Simulation summary

Crystal, Space group, System, Functional, Remark, Result
"Ir(acac)(CO)2(a) → Ir(CO)2(a) + acac(a) on H-covered Ir(211), 5.5 H per nm²", -, "1.82 nm² cell, acac: acetylacetonate", harmonic transition-state theory on RPBE//rev-vdW-DF2, "an adsorbed state may be short-lived; may be too fast, as any rise to the separated fragments isn't counted", lg(k_fwd/s⁻¹) at 200 °C 12.5; lg(k_fwd/s⁻¹) at 300 °C 12.7; lg(k_fwd/s⁻¹) at 400 °C 12.8
"OH- and NH-covered beta-phase Si3N4(0001) (6.0 and 6.0 per nm², respectively)", -, "N atom (in C12H33N4Zr; bonded to 2 C and Zr; one of 3 alike) of reacted Zr(NEtMe)4 (turned into C12H33N4Zr (with H from the slab, on O)), θ = 0.67 nm⁻²", PBEsol ΔSCF on r2SCAN+rVV10 geometries, "not checked against measurements; the surface is metastable, as it has a lower form; other products may be lower", N 1s CLS vs. N bonded to 2 C and Zr in gaseous tetrakis(ethylmethylamido)zirconium(IV) 0.04 eV
bare RuO2(110), -, "etch step *OH + *OH → *O + H2O(g) (H2O forming from OH and a neighbouring OH; once the site has reacted with 2 HCl), 1.18 nm² cell", r2SCAN+rVV10, not checked against measurements; r2SCAN+rVV10's magnetism here may be an artefact; the initial surface may have a lower form, "ΔE to the separated products 3.18 eV; reaction energy to the adsorbed products, before desorption 1.03 eV"
ordered Hf0.5Zr0.5O2, #7, "complex of an interstitial hydrogen atom and aluminum substituting for zirconium, spin state with total moment 1 μB for defect charge +1 and 0 μB for defect charge 0", DD-r2SCAN, the same atoms are lower as another defect, "configuration coordinate displacement ΔQ for the +1/0 transition 3.04 amu^½ Å; max. atomic displacement, +1/0 0.29 Å"
gaseous SnCl3(NiPr2), -, name: trichloro(diisopropylamido)tin, G0W0@ωB97X-D3(BJ)//ωB97X-D3(BJ), not checked against measurements, "vertical ionization energy from occupied level 8 (counted from the HOMO, degenerate levels as one) 12.6 eV; vertical ionization energy from occupied level 9 (counted from the HOMO, degenerate levels as one) 13.1 eV; vertical ionization energy from occupied level 10 (counted from the HOMO, degenerate levels as one) 13.4 eV; vertical ionization energy from occupied level 11 (counted from the HOMO, degenerate levels as one) 13.6 eV; vertical ionization energy from occupied level 12 (counted from the HOMO, degenerate levels as one) 13.9 eV; vertical ionization energy from occupied level 13 (counted from the HOMO, degenerate levels as one) 14.1 eV"
zircon-type ZrSiO4, -, "interstitial platinum atom, under the most favourable growth conditions for the dopant, Δμ_Pt = 0 eV relative to the elemental phase", r2SCAN with HSE06 band edges, a lower state may be missing; not checked against measurements, defect formation energy at the valence band maximum (q = +2) 0.48 eV; defect formation energy at the valence band maximum (q = +1) 3.34 eV; defect formation energy at the valence band maximum (q = 0) 6.26 eV; defect formation energy at the valence band maximum (q = -1) 11.72 eV; defect formation energy at the valence band maximum (q = -2) 16.11 eV; defect formation energy at the valence band maximum (q = -3) 22.36 eV
α-cristobalite SiO2(101) surface with 4.9 single silanol groups per nm², -, "O atom (in C2H6O2Sb; bonded to C and Sb; accepting an H bond from O) of the adsorbed product of the step O-Sb(OEt)2* + H2O → O-Sb(OH)(OEt)* + EtOH (earlier: Sb(OEt)3 binds at O-H and loses OEt as EtOH), θ = 0.61 nm⁻²", HSE06 ΔSCF on r2SCAN+rVV10 geometries, "its lab check passed, but had no case like this; the product may have lower forms; less sure, as electrons probably drifted into a level that the hole pulls down", "O 1s BE (vs. E_vac of the adsorbate-free surface, one-point calibration to experiment) 537.61 eV; O 1s core-level shift with respect to the substrate line -0.35 eV"
"SiHCl3(ads) → SiCl3(ads) + H(ads) on TiSi2(111) (C54 phase, Si termination, Ti precoverage 17.6 nm⁻²)", -, in-plane cell area 1.36 nm², optB88-vdW//rev-vdW-DF2, "the same calculation in rev-vdW-DF2 missed its lab check on clean surfaces' barriers; the program warned about an electronic state; no saddle, as the path falls straight to the products; a reactant or product has no intact minimum; further bonds break past the saddle", energy of the highest point on the proposed path relative to the gas-phase reactant -0.52 eV
V2N, P-31m, "B trapped at a vacancy of V, B next to 1 N", DFT-r2SCAN, "rough, from a coarse k-mesh", V_rel -0.4 Å³
initially clean Cu(100) surface with Cl at a coverage of 7.9 × 10¹⁴ cm⁻², -, "recoil ejection of Cu from the surface, kick along the outward normal to the Cu atom, which has 8 Cu-Cu and 2 Cu-Cl bonds to the surface and lies 1.66 Å below the highest atom, 1.01 nm² cell at 0 K, one trajectory after a recoil of 6.237 eV, the departing fragment being the kicked atoms with any ligands that hung on them, less any that have broken away", r2SCAN molecular dynamics, -, "perpendicular kinetic energy of the ejecting fragment, t = 107.72 fs 1.61 eV; perpendicular kinetic energy of the ejecting fragment, t = 136.91 fs 0.87 eV; perpendicular kinetic energy of the ejecting fragment, t = 163.32 fs 1.60 eV; perpendicular kinetic energy of the ejecting fragment, t = 189.18 fs 0.76 eV"
a shorted capacitor of polar (Pca21) HfO2 (001) between Ta-ended TaN(111) electrodes, -, "8 cation planes thick, rock-salt TaN strained to fit the film, abrupt single-domain model, polarization counted from cubic fluorite", PBEsol on r2SCAN+rVV10 geometries, not checked against measurements; an electrode reconstructed, normal component of the electric field within the film (negative if directed against the polarisation) 4.5 MV/cm
"freestanding (0001)-oriented film of wurtzite AlN (P63mc, 7 cation layers thick)", -, "2×2 supercell, 3 × (OH⁻ on the +P face, H⁺ on the −P face), 1 La_Al per 33 Å² cell in the middle layers", one-shot HSE06 on r2SCAN+rVV10 orbitals and geometries, not checked against measurements, solution energy (taking up rock-salt LaN and giving off wurtzite AlN) 3.742 eV per La
GaN, -, "interstitial gold atom, charge +2, spin 1/2, about Cs symmetry, nucleus: Au with 2 N at 1.90 to 2.08 Å and 2 Ga at 2.33 to 2.42 Å, part of the defect, 1.9 Å from the atom with the most spin", r2SCAN on HSE06 geometries, "transition-metal guests' couplings missed their lab check; the orbital term is left out, and may be large", A_iso(¹⁹⁷Au) -65.0 MHz; axial hyperfine constant b of the ¹⁹⁷Au nucleus (where A∥ = a + 2b) -5.43 MHz
the reaction Mo((CH3)3CN)2Cl2* → Mo((CH3)3CN)Cl2* + (CH3)3CN* on Mo(110) precovered with 24.0 B per nm², -, 1.75 nm² cell, rev-vdW-DF2, "this method missed its lab check on clean surfaces' barriers; the barrier may be far too high, as the path may not begin at the reactant's lowest pose; the search may have missed a lower arrangement of the layer; the clean surface was searched harder than the layer", "coverage-induced shift of the transition-state energy from its clean-surface value, both relative to the gas phase 3.90 eV"
sublimation Hf2(C6H15NSi)2(NMe2)4(s) → Hf2(C6H15NSi)2(NMe2)4(g) (C6H15NSi has SMILES CC(C)(C)[Si](C)(C)[N-2]), -, "molecular crystal, sp. gr. P21/c, Z(primitive) = 2", rev-vdW-DF2, this method missed its lab check on differences between like compounds, zero-point energy contribution to the sublimation enthalpy -4.0 kJ mol⁻¹
"germanium–germanium bond cleavage of Ge(OH)3–GeH3 by acid hydrolysis with H3O⁺ in water, modelling germanium", -, "1 M etchant, 3 more waters treated explicitly, associative channel", ωB97M-V/SMD//B3LYP-D4, "this method missed its lab check; probably too high, as the hydronium must stay beside the bond; ωB97M-V's barriers for Ge and SiGe are far above those from measured etch rates", "contribution of the gas-phase electronic energy to Δ‡G at T = 25 °C 220.9 kJ mol⁻¹; solvation contribution to the Gibbs free energy of activation (implicit solvent, 25 °C) -85.0 kJ mol⁻¹; zero-point energy contribution to the Gibbs free energy of activation at 25 °C 9.5 kJ mol⁻¹; thermal enthalpy contribution to ΔG‡ at 25 °C -9.1 kJ mol⁻¹; ΔG‡ − ΔH‡ at 25 °C (entropic term, −TΔS‡) 71.8 kJ mol⁻¹"
3C-SiC, F-43m, "B on C's site next to B on Si's site, 3C polytype, charge -1, spin 1/2, about C3v symmetry, nucleus: B with 3 Si at 1.93 Å and 1 B at 2.06 Å, part of the defect and with the most spin", DD-PBE0 on HSE06 geometries, -, isotropic ¹¹B hyperfine coupling constant 50.7 MHz; axial part b of the boron-11 hyperfine tensor (where A∥ = a + 2b) 24.5 MHz; e²qQ/h for ¹¹B 2.51 MHz; net unpaired spin inside the atomic Voronoi polyhedron 0.364 electrons
amorphous In-Ga-Zn oxide (In:Ga:Zn = 2:1:2), -, "O atom (neighbours Zn at 2.05 Å (which has 4 O), In at 2.10 Å (4 O), In at 2.15 Å (6 O), In at 2.17 Å (4 O); 2.68 Å from the defect) at an O vacancy with one H 2.2 Å away (charge -1; as H on metal; the missing O was bonded to 3 In and 1 Ga; the metals nearest to the vacant site are Ga at 1.6 Å, In at 2.2 Å, In at 2.5 Å, In at 2.5 Å and Ga at 3.4 Å)", DFT-r2SCAN, "such values missed their lab check; a learned potential made the glass; it may ionize in a larger cell; metals trap two of the electrons, and in HSE06 such forms are almost never as stable as charge +1", ¹⁷O QCC (C_Q) -1.67 MHz; η (EFG) 0.14
TaN, #187, "free-standing [0001] nanowire (d = 1.34 nm), 38-atom Ta19N19 repeat unit", PBEsol on rescaled r2SCAN geometries, not checked against measurements, excess energy with respect to bulk at 0 K 0.663 eV/atom; (E − E_bulk)/A at 0 K (A the nominal surface area) 3.34 J/m2
AlN, -, "complex of titanium substituting for aluminum and germanium substituting for aluminum, charge -1, spin 1/2, about Cs symmetry, nucleus: Al with 4 N at 1.86 to 1.90 Å, 3.32 Å from the atom with the most spin, mean of 2 alike", DFT-HSE06, -, e²qQ/h of ²⁷Al -2.65 MHz; quadrupole asymmetry parameter 0.41; net unpaired spin inside the atomic Voronoi polyhedron 0.005 electrons; local s-channel spin population (PAW-sphere projection) 0.002 electrons; net p-electron spin within the atom's projector augmented-wave sphere 0.002 electrons
GaAl7N8, Cm, "K on Ga's site, an ordered alloy, with the pure elements as reservoirs", rev-vdW-DF2 with HSE06 band edges, not converged with the cell's size; not checked against measurements, defect formation enthalpy with the Fermi energy at midgap 6.26 eV; equilibrium charge state for a mid-gap Fermi level -2 e
bare Al(111) surface, -, "N atom (bonded to 2 C and Zr, and to Al of the surface; one of 2 alike) of intact adsorbed Zr(NMe2)4, θ = 0.91 nm⁻²", r2SCAN on r2SCAN+rVV10 geometries, -, "ground-state q_Bader(N) -1.47 e; Q_Bader of N (final state, incl. core-hole charge) -1.31 e; Bader electrons gained by the adsorbate upon core-hole creation (overestimates the charge transfer) 0.52"
one palladium atom adsorbed on a 1T-phase SnS2 monolayer, -, -, transition-state theory on r2SCAN+rVV10, this method missed its lab check on barriers, per-path rate constant for hopping in the lowest-barrier direction at 25 °C 0.00092 s⁻¹; per-path rate constant for hopping in the lowest-barrier direction at 100 °C 1.5 s⁻¹; per-path rate constant for hopping in the lowest-barrier direction at 250 °C 6700 s⁻¹; per-path rate constant for hopping in the lowest-barrier direction at 400 °C 720000 s⁻¹
monoclinic HfO2, -, "complex of an interstitial lithium atom and barium substituting for hafnium, charge -1, atom: Ba with 8 O at 2.37 to 3.28 Å, part of the defect", HSE06 ΔSCF on r2SCAN geometries, "such values missed their lab check, which had only other elements", Ba 3d core-level binding energy shift relative to substitutional Ba on the Hf site in charge state -2 0.38 eV
"(Sc, W)-codoped t-ZrO2 (P42/nmc) with dopants on 12.5% and 6.25% of cation sites, respectively", -, "fully relaxed, single Zr26Sc4W2O64 SQS", r2SCAN+rVV10, -, "average effective coordination number of O 3.2; d_mean(O), bond length 2.115 Å"
the gas-phase ligand exchange Rh(Me-amd)(CO)2 + AlCl3 → RhCl(CO)2 + Al(Me-amd)Cl2, -, "Me-amd: N,N'-dimethylacetamidinate", transition-state theory with Eckart tunneling on ωB97M-V//ωB97X-D3(BJ), "not checked against measurements; in ωB97M-V at 300 °C it's limited by collisions, so only an upper bound; overstated, as the saddle lies below the reactants; the pair may be trapped as a complex", "log10 per-collision reaction probability (HPL, 100 °C) 0.0; log10 per-collision reaction probability (HPL, 200 °C) 0.0; log10 per-collision reaction probability (HPL, 300 °C) 0.0; log10 per-collision reaction probability (HPL, 400 °C) 0.0"
ordered Ga0.75Al0.25P, #215, "palladium substituting for aluminum, alloy with ordered site occupancies", DD-RSH-CAM, -, minimum Pd–P interatomic distance in charge state +1 2.30 Å; Pd dopant offset from the lattice site at q = +1 0.25 Å; minimum Pd–P interatomic distance in charge state -1 2.35 Å; Pd dopant offset from the lattice site at q = -1 0.17 Å; minimum Pd–P interatomic distance in charge state -2 2.34 Å; Pd dopant offset from the lattice site at q = -2 0.01 Å
"H3O⁺-assisted scission of the Hf–O bond of Hf(OH)3–OY(OH)2(H2O), a cluster model of doped or mixed HfO2, by HF in aqueous solution", -, "3 extra explicit H2O, [preassociated etchant] = 1 M, via initial coordination of the entering group to the metal", PBE0-D3(BJ)/SMD//B3LYP-D4, "this method missed its lab check; the change with temperature is unreliable; the metal has fewer neighbors than in many solids, so may react far more easily than its film; the metal may hold too few waters; ωB97M-V's barriers on metals are below measured ones; forms with a further bridge, which can be much lower, were left out", log10 of the Eyring rate constant per bond (s⁻¹) at 80 °C and 1 M preassociated etchant 6.3
the reaction CH2CCH(CH2)O* → CH2CH(O)CCH* + H* on Rh(100), -, -, optB88-vdW//rev-vdW-DF2, not checked against measurements, ΔE_rxn (species adsorbed separately) -0.32 eV
"aqueous conversion of [CeF3(H2O)4] (distorted pentagonal bipyramidal, doublet) to [CeF3(H2O)3] (octahedral, doublet)", -, reaction balanced with liquid water, LC-ωPBE-D3(BJ)/SMD//B3LYP-D4 with no outer waters, not checked against measurements, ΔG⦵ at 25 °C -10.4 kJ mol⁻¹
the reaction Sc(acac)3* → Sc(CH3C(O)CHC(CH2)O)(acac)2* + H* on Al/Sc-terminated Al3Sc(111) precovered with 10.3 Sc per nm², -, "2.03 nm² cell, acac: acetylacetonate", harmonic transition-state theory on optB88-vdW//rev-vdW-DF2, "the same calculation in rev-vdW-DF2 missed its lab check on clean surfaces' barriers; the surface itself rearranges; it may split as it lands; may be too fast, as any rise to the separated fragments isn't counted", lg(k_fwd/s⁻¹) at 200 °C 7.4; lg(k_fwd/s⁻¹) at 300 °C 8.4; lg(k_fwd/s⁻¹) at 400 °C 9.1
heterobilayer with SnSe2 on top of polar CuBiP2Se6, -, "SnSe2(√3×√3)/polar layer(1×1), interlayer twist 30°, polar layer strained to commensurability, its Cu side at the interface, its dipole toward the interface", rev-vdW-DF2, not checked against measurements, ECB of SnSe2 on the vacuum scale (zero in the vacuum beneath the polar layer) -5.491 eV